DFT results

crystal	space group	case	functional	remark	A_iso(²⁹Si) [MHz]	A_dip(²⁹Si) (A∥ = A_iso + 2A_dip) [MHz]
diamond cubic Si	Fd-3m	Te on Si's site next to interstitial F, charge 0, spin 1/2, about C3v symmetry, nucleus: Si with 4 Si at 2.35 to 2.36 Å, 3.68 Å from the atom with the most spin, mean of 6 alike	r²SCAN on HSE06 geometries	the cell is far too small for this state; sensitive to the k-mesh; the isotropic part lacks core polarization	-12.8	-0.68
4H-SiC	P63mc	Al on Si's site next to B on Si's site, 4H polytype, charge -1, spin 1/2, on the hexagonal site of Si and the quasi-cubic site of Si, about Cs symmetry, nucleus: Si with 4 C at 1.86 to 1.89 Å, 1.86 Å from the atom with the most spin	DD-PBE0 on HSE06 geometries	the isotropic part lacks core polarization	24.1	0.53